HSE06 gives the (0 1 0) face of La1 N2 O1 Ta1 (space group Pbcm) (8.4-Å-thick slab) a mean nearest-neighbour (NN) spacing of 2.060 Å, a z$_{max}$ − z$_{min}$ of the slab's atomic positions of 7.546 Å and a shortest interatomic distance d$_{min}$ of 1.852 Å.
HSE06 gives the (0 1 0) face of Pb3 S1 Te3 Zn1 (space group Amm2) (11.8-Å-thick slab) a mean nearest-neighbour (NN) spacing of 2.729 Å, a z$_{max}$ − z$_{min}$ of the slab's atomic positions of 10.91 Å and a shortest interatomic distance d$_{min}$ of 2.620 Å.
PBEsol gives the (1 1 0) face of iron cobalt gallium silicide FeCoGaSi (space group F$\bar{4}$3m) (7.9-Å-thick slab) a mean nearest-neighbour (NN) spacing of 2.368 Å, a z$_{max}$ − z$_{min}$ of the slab's atomic positions of 6.589 Å and a shortest interatomic distance d$_{min}$ of 2.327 Å.
HSE06 predicts that the (11$\bar{2}$0) face of barium hexafluorotitanate (space group R$\bar{3}$m) (3.7-Å-thick slab) has a mean nearest-neighbour (NN) spacing of 1.963 Å, a z$_{max}$ − z$_{min}$ of the slab's atomic positions of 2.541 Å and a shortest interatomic distance d$_{min}$ of 1.861 Å.
HSE06 predicts that the (0 1 0) face of Pb4 S3 Se2 Sn1 (space group Cm) (4.2-Å-thick slab) has a mean nearest-neighbour (NN) spacing of 2.695 Å, a z$_{max}$ − z$_{min}$ of the slab's atomic positions of 2.417 Å and a shortest interatomic distance d$_{min}$ of 2.600 Å.
r2SCAN gives the (10$\bar{1}$0) face of Sc-Rh-Ni-Sn compound Sc$_{3}$RhNi$_{2}$Sn$_{3}$ (space group P$\bar{6}$2m) (18.8-Å-thick slab) a mean nearest-neighbour (NN) spacing of 2.677 Å, a z$_{max}$ − z$_{min}$ of the slab's atomic positions of 17.23 Å and a shortest interatomic distance d$_{min}$ of 2.569 Å.
r2SCAN predicts that the (0 1 0) face of Ti-Ir compound Ti$_{6}$Ir$_{5}$ (space group Cmmm) (12.7-Å-thick slab) has a mean nearest-neighbour (NN) spacing of 2.580 Å, a z$_{max}$ − z$_{min}$ of the slab's atomic positions of 10.85 Å and a shortest interatomic distance d$_{min}$ of 2.448 Å.
r2SCAN gives the (1 0 0) face of tungsten molybdenum oxide WMo$_{2}$O$_{6}$ (space group P4$_{2}$/mnm) (9.8-Å-thick slab) a mean nearest-neighbour (NN) spacing of 1.911 Å, a z$_{max}$ − z$_{min}$ of the slab's atomic positions of 9.907 Å and a shortest interatomic distance d$_{min}$ of 1.825 Å.
PBEsol gives a (100) film of Pt-Ag compound Pt$_{2}$Ag$_{5}$ (~9 Å slab cut parallel to {310} of the cubic parent structure, with Au occupying the outermost Ag sites) a mean nearest-neighbour (NN) spacing of 2.723 Å, a thickness t measured between outermost atomic centres of 7.852 Å and a nearest-neighbour distance from a substitution site to the rest of the slab of 2.692 Å.
HSE06 predicts that the (1 0 0) face of magnesium titanate (space group P$\bar{1}$) (10.0-Å-thick slab) has a mean nearest-neighbour (NN) spacing of 1.827 Å, a z$_{max}$ − z$_{min}$ of the slab's atomic positions of 8.634 Å and a shortest interatomic distance d$_{min}$ of 1.738 Å.
HSE06 gives Ag1 Au3 Cs2 Rb2 S2 Se2 (space group P1) a mean nearest-neighbour (NN) spacing of 2.725 Å, an a of 7.869 Å, a b lattice parameter of 7.861 Å, a unit-cell edge length c of 8.062 Å, an Ag–neighbour distance averaged over the 4 closest atoms of 2.647 Å and an Au–neighbour distance averaged over the 4 closest atoms of 2.643 Å.
PBEsol predicts that a (100) film of Nb-Ni compound NbNi$_{8}$ (~11 Å slab cut parallel to {110} of the cubic parent structure, with Pd occupying the outermost Ni sites) has a mean nearest-neighbour (NN) spacing of 2.459 Å, a thickness t measured between outermost atomic centres of 10.39 Å and a nearest-neighbour distance from a substitution site to the rest of the slab of 2.562 Å.